Task: estimate the r2SCAN meta-GGA result for an O atom (bonded to 1 Ga and 3 Zn; 3.63 Å from the defect) at an O vacancy (charge +2; the missing O was bonded to 1 Ga and 2 Zn; nearest metals Zn at 2.2 Å, Ga at 2.3 Å, Zn at 2.5 Å, Zn at 3.1 Å and Ga at 3.7 Å) in low-density a-InGaZnO4 (ρ = 5.53 g/cm³) (remark: not checked against measurements; a learned potential made the glass; without the cell's charged background, about 0.2 eV higher per unit of positive charge; with the core hole its sign may differ).
Answer: initial-state O 1s core-level shift (CLS) from the mean O binding energy in the defect-free film 0.44 eV and initial-state contribution to the O 1s binding energy shift, referenced to the same atom with no defect present -0.05 eV